Simulation summary

Formula & Symmetry & Case & Functional & Remark & Result \\
\hline
TiN(111)/orthorhombic Hf0.5Zr0.5O2/TiN(111) stack & - & O atom (bonded to 3 Ti at 1.99 to 2.13 Å and 1 Zr at 2.03 Å; 1.1 Å outside the electrode's outer plane that the polarization points towards) in a stack & DFT-r2SCAN & one small model of the interface; the stack's own moments are left out & Bader charge of O (ground state) -1.39 e \\
amorphous SiO2 with 4.1 OH per nm² & - & O atom (bonded to C and Al, and to Si of the surface) of intact adsorbed AlMe2(OiPr), coverage 0.69 per nm² & r2SCAN on r2SCAN+rVV10 geometries & one small patch, and a learned potential made the glass; the surface is metastable, as it has a lower form; at best metastable, as a reacted form is lower & Bader charge of O (ground state) -1.44 e; Bader charge of O (with the core hole, counting its charge) -0.84 e; adsorbate's gain of Bader electrons with the core hole (which overstates the charge transfer) 0.14 \\
monoclinic hafnium(IV) oxide & P2_1/c & magnesium at the hafnium position, in the q = 0 charge state & DFT-r2SCAN & - & Bader charge of O (one atom 2.0 Å from the defect's centre, the lower in value of 2 sorts there) -1.38 e; Bader charge of O (one atom 2.0 Å from the defect's centre, the higher in value of 2 sorts there) -1.32 e; Bader charge of O (one atom 2.1 Å from the defect's centre, the lower in value of 2 sorts there) -1.37 e; Bader charge of O (one atom 2.1 Å from the defect's centre, the higher in value of 2 sorts there) -0.74 e; Bader charge of O (mean over 2 atoms 2.3 Å from the defect's centre, the lower in value of 2 sorts there) -1.37 e; Bader charge of O (one atom 2.3 Å from the defect's centre, the higher in value of 2 sorts there) -0.77 e \\
monoclinic gallium sesquioxide & - & magnesium at the gallium position, charge -1, on the Ga site with 6 O at 1.94 to 2.07 Å, atom: O with 2 Ga at 1.81 to 1.90 Å and 1 Mg at 2.02 Å, 2.0 Å from the defect & DFT-r2SCAN & - & Bader charge of O (ground state) -1.35 e; change in the Bader charge of O (from the perfect crystal) -0.05 e \\